Compound	System	Method	Surface energy referenced to the bulk and molecular H2 [J/m^2]
α-Sn(111) surface	hydrogen-terminated film, 11.3 Å thick	SevenNet-0 (machine-learned potential)	0.297